Simulation summary

compound & space group & case & functional & remark & result \\
\hline
rhombohedral Ru$_2$Co$_2$NiSi$_{10}$ & R3m, rhombohedral & +1.5% uniaxial strain along [0001], other dimensions held & DFT-PBE & - & avg. NN distance r$_{NN}$ 2.365 angstrom; shortest Ni–X distance (X in the first shell) 2.349 angstrom; longest Ni–neighbour distance in the first coordination sphere 2.399 angstrom \\
ScH3O3 & P63 & on the lattice of YH3O3 & DFT-PBEsol & - & avg. NN distance r$_{NN}$ 1.152 angstrom; average of the 12 shortest interatomic distances from the Sc site 2.449 angstrom \\
cubic perovskite PbZrO$_3$ & - & - & DFT-PBE & doubtful & avg. NN distance r$_{NN}$ 2.266 angstrom \\
rhombohedral ordered Ge$_{1.5}$Si$_{1.5}$N$_4$ & R3, rhombohedral & on the lattice of Hf3Si3N8 & DFT-PBEsol & - & avg. NN distance r$_{NN}$ 1.797 angstrom; average of the 4 shortest interatomic distances from the Ge site 1.928 angstrom \\
monoclinic NbMoGe$_2$Si$_2$ & Pm, monoclinic & +1.5% biaxial strain in the (001) plane, other dimensions held & DFT-r2SCAN & - & avg. NN distance r$_{NN}$ 2.583 angstrom; shortest Mo–X distance (X in the first shell) 2.561 angstrom; longest Mo–neighbour distance in the first coordination sphere 2.772 angstrom \\
TaNbO5 & P21/m & +3.38% shear strain between [100] and [010] & DFT-PBEsol & - & avg. NN distance r$_{NN}$ 1.887 angstrom; shortest Ta–X distance (X in the first shell) 1.874 angstrom; longest Ta–neighbour distance in the first coordination sphere 2.193 angstrom \\
calcite-type InBO3 & R-3c & -4.5% biaxial strain in the (10-10) plane, other dimensions held & DFT-r2SCAN & - & avg. NN distance r$_{NN}$ 1.504 angstrom; shortest O–X distance (X in the first shell) 1.356 angstrom; longest O–neighbour distance in the first coordination sphere 1.361 angstrom \\
ReMoS$_4$ & - & isolated sheet, +1.6% uniaxial strain in its plane, at right angles to a shortest lattice vector, other dimensions held & DFT-PBEsol & - & avg. NN distance r$_{NN}$ 2.380 angstrom; thickness excluding van der Waals radii 3.272 angstrom; shortest Mo–X distance (X in the first shell) 2.388 angstrom; longest Mo–neighbour distance in the first coordination sphere 2.454 angstrom \\
ZrTiO4 & I-4m2 & +4.5% biaxial strain in the (001) plane, other dimensions held & DFT-PBE & - & avg. NN distance r$_{NN}$ 2.047 angstrom; shortest Ti–X distance (X in the first shell) 1.995 angstrom; longest Ti–neighbour distance in the first coordination sphere 2.085 angstrom \\
rhombohedral CdTi$_2$SnO$_6$ & R3, rhombohedral & +1.8% shear strain between [0001] and [11-20] & DFT-PBEsol & - & avg. NN distance r$_{NN}$ 1.963 angstrom; shortest Ti–X distance (X in the first shell) 1.885 angstrom; longest Ti–neighbour distance in the first coordination sphere 2.095 angstrom \\
MgZn3S2Se2 & Pm & +3.6% shear strain between [001] and [100] & DFT-PBE & - & avg. NN distance r$_{NN}$ 2.412 angstrom; shortest Mg–X distance (X in the first shell) 2.440 angstrom; longest Mg–neighbour distance in the first coordination sphere 2.538 angstrom \\
chalcopyrite CdSnP2 & I-42d & on the lattice of CdSnAs2 & DFT-PBEsol & - & avg. NN distance r$_{NN}$ 2.617 angstrom; average of the 4 shortest interatomic distances from the P site 2.631 angstrom \\
Ti4TeS3 & P-6m2 & +4.5% shear strain between [1-100] and [11-20] & DFT-r2SCAN & - & avg. NN distance r$_{NN}$ 2.509 angstrom; shortest Ti–X distance (X in the first shell) 2.462 angstrom; longest Ti–neighbour distance in the first coordination sphere 2.783 angstrom \\
rhombohedral ZnHgSTe & R3m, rhombohedral & on the lattice of CdHgSTe & DFT-PBE & - & avg. NN distance r$_{NN}$ 2.575 angstrom; average of the 4 shortest interatomic distances from the Zn site 2.671 angstrom \\
WSSe & - & isolated sheet, -2% biaxial strain in its plane & DFT-PBEsol & - & avg. NN distance r$_{NN}$ 2.431 angstrom; thickness excluding van der Waals radii 3.293 angstrom; shortest W–X distance (X in the first shell) 2.392 angstrom; longest W–neighbour distance in the first coordination sphere 2.509 angstrom \\
HgZnSe2 & P3m1 & +1.6% biaxial strain in the (0001) plane, other dimensions held & DFT-r2SCAN & - & avg. NN distance r$_{NN}$ 2.553 angstrom; shortest Hg–X distance (X in the first shell) 2.658 angstrom; longest Hg–neighbour distance in the first coordination sphere 2.676 angstrom \\
MoSe2 & - & sheet, +3% biaxial strain in its plane & DFT-PBEsol & - & avg. NN distance r$_{NN}$ 2.536 angstrom; thickness excluding van der Waals radii 3.261 angstrom; shortest Se–X distance (X in the first shell) 2.536 angstrom; longest Se–neighbour distance in the first coordination sphere 2.536 angstrom \\
orthorhombic SrCd$_2$O$_3$ & Cmmm, orthorhombic & on the lattice of SrMn2O3 & DFT-PBEsol & - & avg. NN distance r$_{NN}$ 2.054 angstrom; average of the 4 shortest interatomic distances from the Cd site 2.028 angstrom \\
HfS$_2$ & - & isolated sheet, +2% uniaxial strain along a shortest lattice vector, other dimensions held & DFT-PBE & - & avg. NN distance r$_{NN}$ 2.553 angstrom; thickness excluding van der Waals radii 2.857 angstrom; shortest Hf–X distance (X in the first shell) 2.553 angstrom; longest Hf–neighbour distance in the first coordination sphere 2.569 angstrom \\
Co2NiMn & I4/mmm & on the lattice of Co2NiAl & DFT-PBE & - & avg. NN distance r$_{NN}$ 2.505 angstrom; average of the 12 shortest interatomic distances from the Mn site 2.529 angstrom \\
hexagonal WCrTe$_4$ & P$\bar{6}$m2, hexagonal & +2.4% biaxial strain in the (0001) plane, other dimensions held & rev-vdW-DF2 & - & avg. NN distance r$_{NN}$ 2.733 angstrom; shortest W–X distance (X in the first shell) 2.763 angstrom; longest W–neighbour distance in the first coordination sphere 2.763 angstrom \\
MoP & P-6m2 & -2.25% biaxial strain in the (0001) plane, other dimensions held & DFT-PBE & - & avg. NN distance r$_{NN}$ 2.428 angstrom; shortest Mo–X distance (X in the first shell) 2.428 angstrom; longest Mo–neighbour distance in the first coordination sphere 2.428 angstrom \\
ordered GaTe₀.₂₅Se₀.₂₅S₀.₅ & P3m1 & - & PBE+D3(BJ) & - & avg. NN distance r$_{NN}$ 2.443 angstrom; cell length a 3.764 angstrom; c-axis lattice parameter 15.84 angstrom; average of the 4 shortest interatomic distances from the Ga site 2.460 angstrom \\
NbO$_2$ & - & isolated sheet, -1.6% uniaxial strain along a shortest lattice vector & DFT-PBEsol & doubtful: the cells may differ in a second way, such as a distortion that only some of them made, so their differences needn't come from the stated change & avg. NN distance r$_{NN}$ 2.019 angstrom; shortest O–X distance (X in the first shell) 2.019 angstrom; longest O–neighbour distance in the first coordination sphere 2.087 angstrom; lateral strain ε$_{lat}$ (in-plane) 1.185 % \\
SnS & Cmcm & on the lattice of SnSe & rev-vdW-DF2 & - & avg. NN distance r$_{NN}$ 2.579 angstrom; average of the 5 shortest interatomic distances from the S site 2.936 angstrom \\
Pt6Au5Zn & P-6m2 & +1.6% biaxial strain in the (10-10) plane, other dimensions held & DFT-PBEsol & - & avg. NN distance r$_{NN}$ 2.755 angstrom; shortest Pt–X distance (X in the first shell) 2.630 angstrom; longest Pt–neighbour distance in the first coordination sphere 2.960 angstrom \\
trigonal BiSbSe$_2$ & P3m1, trigonal & on the lattice of BiSbTe2 & PBE+D3(BJ) & - & avg. NN distance r$_{NN}$ 2.928 angstrom; mean first-shell distance at the Se site 2.994 angstrom \\
monoclinic SnGeSb$_4$Te$_8$ & P2/m, monoclinic & +1.5% uniaxial strain along [100], other dimensions held & rev-vdW-DF2 & - & avg. NN distance r$_{NN}$ 3.040 angstrom; shortest Sb–X distance (X in the first shell) 3.020 angstrom; longest Sb–neighbour distance in the first coordination sphere 3.269 angstrom \\
ZnGeBr5Cl & - & sheet & DFT-PBEsol & - & avg. NN distance r$_{NN}$ 2.447 angstrom; thickness excluding van der Waals radii 2.950 angstrom; cell length a 6.336 angstrom; b 6.341 angstrom; average of the 6 shortest interatomic distances from the Zn site 2.561 angstrom \\
rhombohedral ZrHf$_2$Nb$_2$N$_5$ & R3m, rhombohedral & on the lattice of ZrTi2Nb2N5 & DFT-PBE & - & avg. NN distance r$_{NN}$ 2.185 angstrom; average of the 6 shortest interatomic distances from the Hf site 2.198 angstrom \\
monoclinic HfSnS$_2$Se$_2$ & P2/m, monoclinic & +1% biaxial strain in the (100) plane, other dimensions held & PBE+D3(BJ) & - & avg. NN distance r$_{NN}$ 2.621 angstrom; shortest Hf–X distance (X in the first shell) 2.554 angstrom; longest Hf–neighbour distance in the first coordination sphere 2.731 angstrom \\
Pt2PdNiSi4 & Pm & +2.4% shear strain between [100] and [010] & DFT-PBEsol & - & avg. NN distance r$_{NN}$ 2.366 angstrom; shortest Pt–X distance (X in the first shell) 2.348 angstrom; longest Pt–neighbour distance in the first coordination sphere 2.867 angstrom \\